{"formula": "CuC4N2H4Cl2", "sg": "C2/m", "case": "2D slab, 1 layer", "xc": "HISS", "remark": "doubtful", "electron band mass [m0]": 4.29}
{"formula": "Cs3RbK2Sb2", "sg": "P3m1", "xc": "HSE06", "electron band mass [m0]": 0.20}
{"formula": "ZrSnSe4", "sg": "P21/m", "case": "2D slab, 1 layer", "xc": "rVV10", "electron band mass [m0]": 0.51}
{"formula": "Pb4Sn2Mg2Te3S5", "sg": "P1", "xc": "PBEsol", "remark": "doubtful", "electron band mass [m0]": 0.27}
{"formula": "Mg4ZrTi3O12", "sg": "P-1", "xc": "PBEsol", "remark": "doubtful", "electron band mass [m0]": 0.97}
{"formula": "In2B2PAs3", "sg": "Cm", "xc": "HSE06", "electron band mass [m0]": 0.25}
{"formula": "Bi6Se4S2Te3", "sg": "P-1", "xc": "HSE06+D3", "electron band mass [m0]": 0.16}
{"formula": "CsK3Te2Cl8I4", "sg": "P-4m2", "xc": "PBEsol", "electron band mass [m0]": 0.39}
{"formula": "SrH2S2", "sg": "P-3m1", "xc": "LDA", "remark": "doubtful", "electron band mass [m0]": 0.35}
{"formula": "NaBeP", "sg": "P4/nmm", "xc": "rMGGAC", "remark": "doubtful", "electron band mass [m0]": 0.50}
{"formula": "Cs3KRb2S6", "sg": "Imm2", "xc": "PBEsol", "electron band mass [m0]": 0.70}
{"formula": "Be2SeTe", "sg": "I-42d", "xc": "PBEsol+D3", "remark": "doubtful", "electron band mass [m0]": 0.34}